Simulation summary

[transition-state theory on optB88-vdW//r2SCAN+rVV10] amorphous HfO2 surface bearing 6.7 OH groups per nm², reaction C2H5S2* → C2H4S + S* + H* at a full inhibitor layer of 1,2-ethanedithiol (bound by ethanedithiol + OH* → C2H5S2* + H2O; 3.3 per nm²), simulation cell cross-section 1.19 nm² (remark: r2SCAN+rVV10 missed its lab check on layers' densities and losses; one patch of a glass that a learned potential made; with estimated vibrations): decadic logarithm of the rate constant for the forward step in s⁻¹ at 250 °C = -7.2
[transition-state theory on rev-vdW-DF2//r2SCAN+rVV10] TiN(111) terminated by a full O overlayer where the next N plane would sit, with one H per three O, reaction O-H* + WCl5 → O-WCl4* + HCl, cell footprint 0.93 nm², gas pressure set to 10 Pa (remark: this method missed its lab check on sticking probabilities; a lower path may exist; crowded by its periodic images; includes a surface proton's move; other bonds change too; the adsorbed molecule is an ion): lg(r_net / s⁻¹) per site, competing pathways excluded, T = 150 °C = 0.3, lg(r_net / s⁻¹) per site, competing pathways excluded, T = 250 °C = 0.2, lg(r_net / s⁻¹) per site, competing pathways excluded, T = 350 °C = 0.0, lg(r_net / s⁻¹) per site, competing pathways excluded, T = 450 °C = -0.1